First-principles data

formula; system; method; remark; segregation energy from the same sort of site in bulk CuAl2 (negative if bound) (most stable site) [eV]
θ-CuAl₂ (101)[010] STGB containing Ni substituted for Cu; solute concentration per unit boundary area: 1.08 nm⁻²; DFT (PBEsol); "not checked against measurements; a lower structure of the clean boundary exists"; -0.10